First-principles data

According to r2SCAN+rVV10, the reaction Ga-O-H* + ZrCl4 → Ga-O-ZrCl3* + HCl (next cycle's ligand exchange; following O-H* + GaMe3 → O-GaMe2* + CH4 and then O-GaMe2* + H2O → O-GaMe(OH)* + CH4 and then O-GaMe(OH)* + H2O → O-Ga(OH)2* + CH4; the grafted Ga is bonded to one O and one OH of the surface) on OH-terminated α-cristobalite SiO2(101) with 4.9 OH nm⁻² as single silanols (in-plane supercell area of 1.63 nm²) (remark: the starting surface has a lower form; charges from the smooth valence density) has a Bader charge of the reacting O atom at the transition state of -1.24 e, a Bader charge of the reacting H atom at the transition state of 0.38 e, a Bader charge of the reacting Zr atom at the transition state of 2.49 e and a Bader charge of the reacting Cl atom at the transition state of -0.37 e.